Calculated properties

Q: What does rev-vdW-DF2 give for Lu4SiCCl4 (P2/m)?
A: The mean C–neighbor distance (6 nearest neighbors) is 2.487 Å and the mean Si–neighbor distance (6 nearest neighbors) is 2.696 Å.

Q: What does HSE06 give for Bi substituting for Pd in PdIn (Pm-3m) (1 in 16)?
A: The density of states within about 0.4 eV of the Fermi energy is 0.273 states/eV per atom.

Q: What does GGA-PBEsol give for a (001)-oriented surface of MnSe₂O₅ (C2/c) (10.2 Å thick film)?
A: The electron affinity is 3.34 eV.

Task: estimate the r²SCAN+rVV10 result for the (110) surface of MgZnSe2 (Pna21) (10.7 Å film).
Answer: VBM depth below vacuum 5.91 eV

Task: estimate the PBEsol+SOC result for a (100)-oriented surface of NiFe₂W (I4̄m2) (3.6 Å thick film).
Answer: density of states within about 0.2 eV of the Fermi energy 1.421 states/eV per atom, maximum spin magnetic moment on a single atom 2.700 Bohr magnetons and largest single-atom μ_orb (magnitude) 0.094 Bohr magnetons

Q: What does LDA give for the (110) surface of LaYAl2 (P4/mmm) (10.3 Å film) (remark: doubtful: it includes the strain energy of another functional's geometry)?
A: The γ_surf is 1.19 J m-2.

Q: What does HSE06 give for neutral antisite scandium on the strontium sublattice (ScSr) (site 2 of 2) in Ta₂ScSr₃O₉ (P3̄m1) (relative to the pure elements, supercell of 30 atoms) (remark: doubtful: it includes the strain energy of another functional's geometry)?
A: The formation energy E_f is 2.07 eV.

Task: estimate the r²SCAN result for a (101̄0)-oriented surface of AuPtRh₂Mg₄ (R3̄m) (6.4 Å thick film).
Answer: density of states within about 0.2 eV of the Fermi energy 0.395 states/eV per atom

Q: What does r²SCAN give for a neutral vacant germanium site (VGe) (next to 3 Si and 1 Sn) in Sn₂Si₂CGe₃ (Cmm2) (32-site supercell)?
A: The average outward movement of the atoms coordinating the defect site is -0.219 Å and the largest host-atom relaxation distance is 0.741 Å.

Task: estimate the MS1 result for Sn₂SiGeS₄Se₄ (P1̄) (remark: doubtful: it includes the strain energy of another functional's geometry).
Answer: E_form -0.27 eV per atom

Task: estimate the GGA-PBEsol result for ZrAg₂Sr₂S₅ (C2/m).
Answer: cell volume per atom 21.6 Å3/atom

Q: What does mBEEF give for a 2D slab of PdLi₂I₆ (P3̄1m) (2-layer-thick film)?
A: The VBM depth below vacuum is 6.60 eV.

Q: What does LDA give for a (010)-oriented surface of MgTe₂ (magnesium ditelluride) (Pnnm) (7.0 Å thick film)?
A: The VBM depth below vacuum is 5.00 eV.

Q: What does PBEsol+DMFT give for a (100)-oriented surface of Ni₂Pt₄Co₃ (C2/m) (7.8 Å thick film)?
A: The largest long-lived d-shell local moment in the paramagnetic state is 1.798 Bohr magnetons, the maximum instantaneous local moment of a d shell is 1.996 Bohr magnetons and the quasiparticle mass renormalization is 3.923.

Q: What does PET-MAD-S 1.6 (machine-learned potential) give for a (112̄0)-oriented surface of Zn₃MgSe₃Te (R3m) (8.2 Å thick film)?
A: The γ_surf is 0.40 J m-2.

Q: What does HSE12 give for GaInAgLa (F4̄3m)?
A: The calculated HOMO-LUMO energy gap ΔEHL is 0.000 eV.

Task: estimate the HSE06 result for Sn₂AuSb (R3̄m).
Answer: density of states within about 0.2 eV of the Fermi energy 0.353 states/eV per atom and mean carrier speed at the Fermi energy 11.50 10⁵ m/s

Q: What does LDA give for Cs2IrF6 (Fm-3m)?
A: The density of states within about 0.4 eV of the Fermi energy is 0.635 states/eV per atom, the spin polarization ratio near the Fermi energy is -46.24 % and the maximum spin magnetic moment on a single atom is 0.652 Bohr magnetons.

Task: estimate the r²SCAN result for neutral antisite aluminum on the copper sublattice (AlCu) (next to 3 Al, 6 Cu and 3 Ni) in Al₂Cu₂Ni (R3m) (35-site supercell).
Answer: average outward movement of the atoms coordinating the defect site 0.024 Å and largest host-atom relaxation distance 0.069 Å

Q: What does BEEF-vdW give for a neutral Zn vacancy (site 1 of 4) in Hf3CuZn8 (Cm) (36-atom cell, from the pure elements) (remark: doubtful: it includes the strain energy of another functional's geometry)?
A: The formation energy E_f is 0.35 eV.

Q: What does LDA give for a (101̄0)-oriented surface of Ag₆Sr₂Ba (P6/mmm) (21.4 Å thick film) (remark: doubtful: it includes the strain energy of another functional's geometry)?
A: The γ_surf is 1.01 J m-2.

Q: What does TASK give for a (112̄0)-oriented surface of PdHf₂P₂ (P6₃/mmc) (7.8 Å thick film)?
A: The density of states within about 0.2 eV of the Fermi energy is 0.297 states/eV per atom.

Task: estimate the r²SCAN result for CdAl₂Ga₆Pd₆ (R3̄).
Answer: calculated band gap 0.00 eV

Task: estimate the r²SCAN result for an antimony-on-phosphorus substitution (SbP) (site 2 of 3) in Ni₃RuY₂P₄ (P4̄m2) (1 in every 16 substituted).
Answer: substitution energy E_sub 2.21 eV